Computed values

compound	system	method	d_min(Co-Ir) at the Co solute [Å]	d_min(Co-Al) at the Co solute [Å]	Bader charge on the Co solute atom [e]	atomic magnetic moment of the Co solute, Hirshfeld partitioning [Bohr magnetons]	Voronoi polyhedral volume of the Co solute atom [Å3]
Co→Ir substitution (Co in place of Ir) at the Σ3 (111)[1-10] symmetric tilt GB in CsCl-structure IrAl	most energetically favourable site, 1 impurity atom per 0.62 nm²	r2SCAN	2.43	2.48	-0.89	1.52	13.9